Simulation summary

When HfW3C4 [C2/m] is calculated with MACE-MPA-0 (machine-learned potential), the lowest Γ-point phonon frequency excluding acoustic modes (imaginary reported as negative) is -25.45 cm-1.
When Cd on the Na site (site 2 of 2) in Na₂LiScCl₆ [R3] (on 1 of 6 sublattice sites) is calculated with r2SCAN, the lattice parameter a is 6.760 angstrom, the c-axis length is 17.64 angstrom, the mean distance between the dopant and its 6 nearest neighbours is 2.958 angstrom and the volumetric strain based on volume per atom is 1.086 %.
When Cu₂LaSbO₂SSe [Imm2] is calculated with SevenNet-l3i5+D3(BJ) (machine-learned potential), the formation energy from the elements is -1.43 eV/atom.
We ran HSE06 on SrAl₂Te₄ [I422] and found that its cell volume per atom is 33.5 Å³ per atom.